Calculated properties

We ran r²SCAN on HSE06 geometries on a $\mathrm{Li_{Zn}}$ center in monoclinic IGZO (InGaZnO$_{4}$) (space group P2/m) (Ga and Zn ordered in rows, charge 0, spin 1/2, about C1 symmetry, nucleus: O with 1 Ga at 1.91 Å, 1 Li at 2.03 Å and 1 Zn at 2.03 Å, with the most spin) and found that its ¹⁷O C$_{Q}$ is -11.4 MHz and its site spin magnetisation (Voronoi-cell integration) is 0.734 electrons.
When a vacancy of Hf next to a vacancy of O in monoclinic HfO2 (space group P21/c) (charge -3, spin 1/2, on the O site with 3 Hf at a mean 2.08 Å, about C1 symmetry, nucleus: O with 4 Hf at 2.12 to 2.26 Å, 4.88 Å from the atom with the most spin) is calculated with HSE06 (remark: the sign means little, as η is near 1), the ¹⁷O C$_{Q}$ is -0.81 MHz and the asymmetry parameter η is 0.94.
We ran r²SCAN on HSE06 geometries on the $\mathrm{Ge_{Si}}$-$\mathrm{O_{i}}$ associate in α-quartz silica (space group P3$_{2}$21) (charge -1, spin 1/2, about C1 symmetry, nucleus: O with 1 Si at 1.70 Å and 1 Ge at 1.91 Å, part of the defect and with the most spin) and found that its ¹⁷O C$_{Q}$ is -7.45 MHz and its site spin magnetisation (Voronoi-cell integration) is 0.533 electrons.
We ran r²SCAN on HSE06 geometries on the $\mathrm{Si_{Al}}$-$\mathrm{H_{i}}$ associate in sapphire (aluminum oxide) (charge +1, spin 1/2, about C1 symmetry, nucleus: O with 4 Al at 1.86 to 1.99 Å and 1 H at 2.02 Å, 2.02 Å from the atom with the most spin) (remark: this charge is never the stable one) and found that its ¹⁷O C$_{Q}$ is 2.10 MHz and its site spin magnetisation (Voronoi-cell integration) is 0.058 electrons.
We ran PBEsol on HSE06 geometries on a $\mathrm{V_{O}}$ center in rutile (titanium dioxide) (charge +1, spin 1/2, about Cs symmetry, nucleus: O with 3 Ti at 1.87 to 1.99 Å, 1.99 Å from the atom with the most spin) (remark: the defect's images may have set the spin's place; its structure isn't quite that of the measured centre; the sign means little, as η is near 1) and found that its ¹⁷O C$_{Q}$ is 0.78 MHz.
We ran r²SCAN on HSE06 geometries on a $\mathrm{V_{Ga}}$ center in β-gallium(III) oxide (space group C2/m) (charge -2, spin 1/2, on the Ga site with 4 O at a mean 1.84 Å, about Cs symmetry, nucleus: O with 4 Ga at 1.87 to 2.10 Å, 2.72 Å from the atom with the most spin, mean of 2 alike) (remark: the state is in doubt) and found that its ¹⁷O C$_{Q}$ is -2.18 MHz and its site spin magnetisation (Voronoi-cell integration) is 0.033 electrons.
We ran r²SCAN on HSE06 geometries on the $\mathrm{Cu_{Zn}}$-$\mathrm{V_{Zn}}$ associate in zinc oxide (ZnO) (charge +1, spin 2, about C1 symmetry, nucleus: O with 1 Cu at 1.90 Å and 3 Zn at 2.01 to 2.03 Å, 1.9 Å from the atom with the most spin, mean of 2 alike) (remark: the ground state is unsure; sensitive to the k-mesh) and found that its ¹⁷O C$_{Q}$ is -3.56 MHz and its site spin magnetisation (Voronoi-cell integration) is 0.207 electrons.